* atomic F on the Rh(100) surface, the most weakly bound atom of an adsorbed layer of 5.2 F atoms/nm² (3 per cell), with the others left on the surface, most stable site: rev-vdW-DF2 F vibrational frequency (lowest of three modes, frozen lattice) 103 1/cm, median of the three fluorine vibration frequencies in the rigid-lattice approximation 230 1/cm, highest of the three vibrational frequencies of F (host atoms fixed) 371 1/cm
* additional F atom in a-Ti42C17N41, in one cell, at the highest saddle of the easiest endless path, with nearby atoms Ti 1.97, Ti 2.23, N 2.37 Å away: DFT (r2SCAN) (remark: a learned potential made the glass; no mode is imaginary here, as the unstable one also moves the host) F vibrational frequency (frozen host, lowest of three modes) 152 1/cm, F local vibrational mode (LVM) frequency (middle of three, fixed host) 311 1/cm, highest of the three F vibrational frequencies with host atoms fixed 450 1/cm
* the transition state for diffusion of F into the Si-terminated NiSi2(111) surface, the most weakly bound atom of an adsorbed layer of 9.8 F atoms/nm² (5 per cell), with the others left on the surface, between its most stable site on the surface and that up to 2.58 Å deep: rev-vdW-DF2 (remark: the saddle leads to a state with another adatom moved) lower of the two F vibrational frequencies perpendicular to the path (host atoms fixed) 197 1/cm, ν⊥(F) (higher of two modes perpendicular to the path, fixed host) 367 1/cm
* transition state for diffusion of F into the Ru/Si-terminated CsCl-type RuSi(110) surface, F coverage 1.4 atoms/nm², between the most stable subsurface sites at depths of up to 2.15 Å and 2.15–4.3 Å: rev-vdW-DF2 (remark: rough, as the saddle is mainly a motion of other atoms) lower of the two F vibrational frequencies perpendicular to the path (host atoms fixed) 280 1/cm, ν⊥(F) (higher of two modes perpendicular to the path, fixed host) 626 1/cm
* additional F atom in a-Ru72B28, in one cell, at the highest saddle of the easiest endless path, with nearby atoms Ru 2.06, Ru 2.08, Ru 2.08, Ru 2.14, Ru 2.60 Å away: DFT (r2SCAN) (remark: a learned potential made the glass; no mode is imaginary here, as the unstable one also moves the host) F vibrational frequency (frozen host, lowest of three modes) 272 1/cm, F local vibrational mode (LVM) frequency (middle of three, fixed host) 422 1/cm, highest of the three F vibrational frequencies with host atoms fixed 465 1/cm
* F in a subsurface interstitial site below the N-terminated (10-11) face of TaN in the ε phase, fluorine overlayer of 4.8 atoms/nm² (4 per cell), most loosely bound atom at its most stable interstitial site 2.15–4.3 Å deep, others left adsorbed: rev-vdW-DF2 F vibrational frequency (lowest of three modes, frozen lattice) 498 1/cm, median of the three fluorine vibration frequencies in the rigid-lattice approximation 518 1/cm, highest of the three vibrational frequencies of F (host atoms fixed) 535 1/cm